Computed values

CaSrHf2O6 (P4/mmm) by DFT-PBEsol → lattice parameter a 4.079 Å, lattice parameter c 8.157 Å, ρ 7.104 g cm⁻³, ⟨d$_{NN}$⟩ 2.203 Å